{"formula": "4H-GaSe", "experiment": "GaSe (phase not stated): formation enthalpy = -38.5 kcal/mol (298 K)", "xc": "DFT (LDA)", "remark": "doubtful: it includes the strain energy of another functional's geometry", "formation energy [eV per atom]": -0.54}
{"formula": "SnSi2CGe2", "sg": "Imm2, orthorhombic", "xc": "DFT (PBE)", "remark": "doubtful: it includes the strain energy of another functional's geometry", "formation energy [eV per atom]": 0.39}
{"formula": "ScInSiGeO7", "sg": "P1, triclinic", "xc": "DFT (PBE)", "remark": "doubtful: it includes the strain energy of another functional's geometry", "formation energy [eV per atom]": -2.36}
{"formula": "wurtzite InN", "experiment": "formation enthalpy = -4.8 kcal/mol (298 K)", "xc": "DFT (LDA)", "formation energy [eV per atom]": -0.21}
{"formula": "InSbTe3", "case": "2D slab", "xc": "DFT (PBE)", "formation energy [eV per atom]": -0.18}
{"formula": "HfZrS3Te", "sg": "Cm", "case": "sheet, 1 layer", "xc": "SevenNet-l3i5 (machine-learned potential)", "remark": "doubtful: it includes the strain energy of another functional's geometry", "formation energy [eV per atom]": -1.39}
{"formula": "MgGeSi2N4", "sg": "I-4, tetragonal", "xc": "DFT (PBE)", "remark": "doubtful", "formation energy [eV per atom]": -0.63}
{"formula": "Pt2Cu2Te3S", "sg": "I4/mmm", "xc": "DFT (PBEsol)", "formation energy [eV per atom]": -0.04}
{"formula": "Pb2SnSe2Te", "sg": "Imm2, orthorhombic", "xc": "PET-MAD-S 1.6 (machine-learned potential)", "formation energy [eV per atom]": -0.52}
{"formula": "ordered In0.5Ga0.5S", "sg": "P-3m1, trigonal", "case": "2D slab, 1 layer", "xc": "PET-OMat-S+D3(BJ) (machine-learned potential)", "formation energy [eV per atom]": -0.57}
{"formula": "In4GaSb3As2", "sg": "Cm, monoclinic", "xc": "MACE-MPA-0+D3(BJ) (machine-learned potential)", "formation energy [eV per atom]": -0.10}
{"formula": "La4ZrSi2O12", "sg": "R-3, rhombohedral", "xc": "DFT (PBEsol)", "formation energy [eV per atom]": -3.34}